First-principles data

PBE gives rhombohedral InBP₂ (11-20) (R3m) (5.4 Å slab) a surface energy of 0.07 J/m2.
MACE-MPA-0 (machine-learned potential) predicts that orthorhombic BiSbSe₃ (100) (Pnma) (5.8 Å slab) has a surface energy of 0.05 J/m2.
revPBE gives the (11-20) surface of LaLuO3 (P3m1) (5.6 Å film) (remark: doubtful: it includes the strain energy of another functional's geometry) a surface energy of 1.10 J/m2.
SevenNet-l3i5 (machine-learned potential) gives anatase IrO₂ (110) (I4₁/amd) (5.5 Å slab) a surface energy of 1.12 J/m2.
PET-OMat-S (machine-learned potential) predicts that orthorhombic PdNiGeSi (010) (Pmc2₁) (17.8 Å slab) has a surface energy of 1.34 J/m2.
PBE+U predicts that tetragonal Cs₂NiO₂ (110) (I4/mmm) (6.2 Å slab) (remark: doubtful: it includes the strain energy of another functional's geometry) has a surface energy of 0.15 J/m2.
r2SCAN gives the (100) surface of Si3C2Ge (Imm2) (9.6 Å film) (remark: doubtful: it includes the strain energy of another functional's geometry) a surface energy of 1.44 J/m2.
PBE gives CaC2-type BaO₂ (001) (6.9 Å slab) a surface energy of 0.22 J/m2.
LDA gives the (101) surface of RbInTe2 (I4/mcm) (11.3 Å film) (remark: doubtful: it includes the strain energy of another functional's geometry) a surface energy of 0.38 J/m2.
PET-OMAD-S (machine-learned potential) gives orthorhombic TiAsTe (100) (Immm) (7.1 Å slab) a surface energy of 1.14 J/m2.
RPBE gives tetragonal ZrO₂ (100) (P4₂/nmc) (9.0 Å slab) (remark: doubtful: it includes the strain energy of another functional's geometry) a surface energy of 1.32 J/m2. Experimentally, ZrO2 (tetragonal, P42/nmc) has a mean surface energy of 0.9 J/m² (nanostructure, surface enthalpy, nanocrystalline samples, area from XRD crystallite size, oxide melt solution calorimetry).
PET-OMat-S (machine-learned potential) gives the (010) surface of Sn2Si3C2Ge3 (Cm) (7.5 Å film) a surface energy of 0.77 J/m2.
vdW-DF-C09 gives tetragonal NaLuO₂ (001) (I4₁/amd) (10.1 Å slab) (remark: doubtful: it includes the strain energy of another functional's geometry) a surface energy of 1.12 J/m2.
r2SCAN+D4 gives tetragonal Cd₂HgTe₃ (100) (I-4m2) (7.1 Å slab) (remark: doubtful: it includes the strain energy of another functional's geometry) a surface energy of 0.32 J/m2.
PET-OMat-S (machine-learned potential) gives tetragonal Ni₂B (101) (I4/mcm) (8.0 Å slab) a surface energy of 2.27 J/m2.
PBE predicts that rhombohedral Li₂MgAg₄Zn (10-10) (R-3m) (6.6 Å slab) has a surface energy of 0.82 J/m2.